First-principles data

Task: estimate the r2SCAN+rVV10 result for an isolated slab with 6 metal-atom layers built from bulk ferroelectric Pca21 ZrO₂ in the (100) orientation (polar axis c, 1×2 cell, bare, doped with 1 Nb for Zr and 1 N for O per 51 Å² cell, dopants in the middle layers) (remark: not checked against measurements; the doped film is only metastable).
Answer: mean doping-induced bond-vector change in cation layer 1 from the surface, averaged over both faces 0.03 Å, mean doping-induced bond-vector change in cation layer 2 from the surface, averaged over both faces 0.05 Å and mean doping-induced bond-vector change in cation layer 3 from the surface, averaged over both faces 0.07 Å

Task: estimate the r2SCAN+rVV10 result for a vacuum-separated Hf₀.₅Zr₀.₅O₂ (101) slab containing 6 cation planes and constructed from the tetragonal structure (space group P42/nmc) (indexed on a 3.6 × 3.6 × 5.2 Å cell, Hf and Zr in alternate planes, with 2 H2O taken up on each face, doped with 2 N for O and 1 O vacancy per 45 Å² cell, dopants in the outermost cation layer at the face with the higher vacuum level before doping) (remark: not checked against measurements; sensitive to the arrangement of H).
Answer: mean Δ bond vector, doped vs undoped, cation layer 1 from the face with the higher undoped vacuum level 0.46 Å, mean Δ bond vector, doped vs undoped, cation layer 2 from the face with the higher undoped vacuum level 0.19 Å, mean Δ bond vector, doped vs undoped, cation layer 3 from the face with the higher undoped vacuum level 0.06 Å, mean Δ bond vector, doped vs undoped, cation layer 4 from the face with the higher undoped vacuum level 0.02 Å, mean Δ bond vector, doped vs undoped, cation layer 5 from the face with the higher undoped vacuum level 0.01 Å and mean Δ bond vector, doped vs undoped, cation layer 6 from the face with the higher undoped vacuum level 0.00 Å